At the r2SCAN+rVV10 level, a free-standing (001) film of 8 cation layers cut from polar orthorhombic (Pca21) Hf0.5Zr0.5O2 (polar axis c, Hf and Zr in alternate planes, in-plane lattice relaxed, with areas as cut, bare, faces named by its polarization as cut) (remark: not checked against measurements; the film left that phase as it relaxed, and what it became depends on the search) shows an avg. O bond length (O CN = 2, positive polar face) of 1.98 Å, an average net atomic charge (Bader) of oxygen with 2 cation neighbors at the polarization's positive face of -1.24 e, an avg. O bond length (O CN = 4, positive polar face) of 2.22 Å and an average net atomic charge (Bader) of oxygen with 4 cation neighbors at the polarization's positive face of -1.37 e.
At the r2SCAN+rVV10 level, a free-standing (100) slab of monoclinic (P21/c) HfO2 with 8 cation layers (without adsorbed species) (remark: not checked against measurements) shows a mean surface M–(μ_2-O) bond distance of 1.97 Å, an average Bader charge of surface O_2c of -1.21 e, a mean surface M–(μ_4-O) bond distance of 2.23 Å and an average Bader charge of surface O_4c of -1.38 e.